Calculated properties

Ta2WRu in No. 225 was studied in M06-SX, where its calculated E_g equals 0.00 eV.